First-principles data

When RbLi4Zn3F12 (Im-3) is calculated with HSE, the calculated band-gap energy is 0.00 eV.